Calculated properties

[DD-PBE0 on HSE06 geometries] polar orthorhombic HfO2 in Pca21, orthorhombic, Zr-C pair (Zr_Hf–C_O), charge +1, spin 1/2, on the O site with 4 Hf at a mean 2.18 Å, about C1 symmetry, nucleus: Hf with 6 O at 2.02 to 2.35 Å and 1 C at 2.52 Å, 2.52 Å from the atom with the most spin (remark: the electron may be partly the host's own; the isotropic part lacks core polarization): isotropic component of the ¹⁷⁷Hf hyperfine tensor = 27.9 MHz, ¹⁷⁷Hf anisotropic hyperfine parameter b (A∥ = a + 2b) = 6.92 MHz